First-principles data

formula  system  method  remark  result
t-phase (P42/nmc) HfO2 with Sc dopants on 6.25% of cation sites and both compensating (1.56%) and uncompensated (1.56%) vacancies on the O sublattice  stress-free, one quasi-random Hf30Sc2O62 cell  r2SCAN+rVV10  this method missed its lab check; the tetragonal cell is distorted, and is tetragonal only on average  energy difference from the polar Pca2_1 phase, E − E(Pca2_1) 46.4 meV per formula unit
a Si vacancy near the interface of pseudomorphic Si0.75Ge0.25 on Si(001)  4.8 Å into the Si from interface 1, at a site bonded to 4 Si  HSE06  one site in one model; this method missed its lab check  defect level (-1/-2) above E_V of silicon 0.88 eV; E_c − E(-1/-2), Si 0.25 eV
the gas-phase dissociative ionization e⁻ + SnCl2(py) → SnCl2 + pyridine⁺ + 2 e⁻  py: pyridine  PBE0-D3(BJ)//ωB97X-D3(BJ)  not checked against measurements  reaction threshold energy from thermochemistry at 0 K 9.96 eV
gas-phase reaction cyclo[C(CH3)CH2CH2CHCHCH] → cyclo[C(CH3)CH2CHCHCHCH] + H  -  a collision-limit estimate on ωB97M-V//PBE0-D3(BJ) with Lindemann falloff  not checked against measurements  lg(k_upper / s⁻¹) at 300 °C, 100 Pa of N2 -11.8
low-density amorphous InGaZnO4 (mass density 5.24 g/cm³) containing an H_i defect  -  HSE06  a learned potential made the glass; not checked against measurements; the RPA puts such levels lower in energy; some of its traps are shallow in r2SCAN, and may ionise in a larger cell  σ of ε(+1/-1) over sites 0.23 eV; std. dev. of ε(+1/-1) across sites, each charge state taken after any hop to lower energy 0.21 eV
HO2⁻-mediated Si–H bond oxidation of the SiGe model cluster Si(GeH3)(OH)2–H in aqueous solution  3 further explicit waters, etchant at 1 mol/L, multistep oxidation  ωB97M-V/C-PCM//B3LYP-D4  this method missed its lab check; the change with temperature is unreliable  log₁₀(k_TST/s⁻¹) per bond (80 °C, [etchant] = 1 M) 4.1
Au3 cluster on Al(111)  unreacted with the surface  PBEsol  the same calculation in r2SCAN+rVV10 missed its lab check  energy of the heaped or upright form less the flat-lying form 1.14 eV
hexagonal wurtzite BeO  stress-free, single domain  PBEsol  not checked against measurements  piezoelectric constant e33 0.37 C/m²; piezoelectric constant e31 -0.22 C/m²; piezoelectric constant e15 -0.08 C/m²; effective e31 of a clamped film -0.29 C/m²
an isolated pair of neutral Ge and In atoms  lowest electronic state found, positive if the In end is positive  scalar-relativistic r2SCAN  -  dipole moment function μ(R) at R = 0.8 Å -1.57 D; dipole moment function μ(R) at R = 0.9 Å -0.43 D; dipole moment function μ(R) at R = 1 Å 0.22 D; dipole moment function μ(R) at R = 1.1 Å -0.23 D; dipole moment function μ(R) at R = 1.2 Å 0.08 D; dipole moment function μ(R) at R = 1.3 Å 0.34 D
amorphous In-Ga-Zn oxide (In:Ga:Zn = 1:1:4)  O atom (bonded to 1 Ga and 3 Zn at 1.82 to 2.01 Å), defect-free, quenched sample 3  r2SCAN  such values missed their lab check; a learned potential made the glass  nuclear quadrupole coupling constant C_Q of ¹⁷O -2.92 MHz; asymmetry η_Q of the quadrupole coupling tensor 0.76
hydroxylated m-HfO2(001) with 7.6 bridging OH/nm²  band of the rock of CH3 bonded to Si (the highest in wavenumber of 3 such; 3 modes per cell) at the reacting site after the step O-H* + SiMe3(NMe2) → O-SiMe3* + HNMe2, 1.1 nm² cell  rev-vdW-DF2  not checked against measurements; the product may have lower forms  IR band intensity per simulation cell (electric field along the surface normal) 25 km/mol
reaction Mo((CH3)3CN)2(CH3NCH2)(N(CH3)2)* → Mo((CH3)3CN)2(N(CH3)2)* + CH3NCH2* on Mo/N-terminated β-Mo2N(001)  -  harmonic transition-state theory on rev-vdW-DF2  this method missed its lab check on barriers; the program warned about an electronic state; no saddle, and the path may rise further  log10 of the rate constant of the forward reaction in s⁻¹ at 200 °C 11.5; log10 of the rate constant of the forward reaction in s⁻¹ at 300 °C 11.7; log10 of the rate constant of the forward reaction in s⁻¹ at 400 °C 11.9; log10 of the reverse rate coefficient in s⁻¹ per surface site at 300 °C, for unit coverages of the reacting species 4.0